Simulation summary

* MgPb4Se2S3 [Imm2, No. 44]: r2SCAN V/N 26.2 Å^3/atom
* TiPtNiZn [I-4m2], -0.75% uniaxial strain along [100]: SevenNet-0 (machine-learned potential) (remark: without LO-TO splitting) maximum zone-center phonon frequency (no LO-TO splitting) 182 cm-1
* orthorhombic CuGeO3, ε_biax = +1% in the (001) plane: HSE03 (remark: not the ground state) maximum site-projected spin moment 0.774 μ_B
* Mg3Al2O6 [R3m, No. 160]: HSE06 calculated lowest direct band-gap energy E_dir 5.470 eV